Calculated properties

Sn₂Si₃Se₆ in C2 | HSE03 | volume per atom: 24 Å³/atom
CGe2Si2 in R3m | DFT (r2SCAN) | mass density: 4.200 g/cm³ | mean nearest-neighbour (NN) spacing: 2.137 Å | lattice constant a: 3.595 Å | lattice parameter c: 45.23 Å | ⟨d_NN⟩ (C site, 4-fold coordination): 2.099 Å